Calculated properties

formula & symmetry & theory & remark & formation energy referenced to the R3m phases of BaSrSbCl and BaSrBiCl [meV atom⁻¹] \\
\hline
Ba$_{3}$Bi$_{2}$Cl$_{3}$SbSr$_{3}$ & Cm, #8 & LDA & doubtful: it includes the strain energy of another functional's geometry & 0.146 \\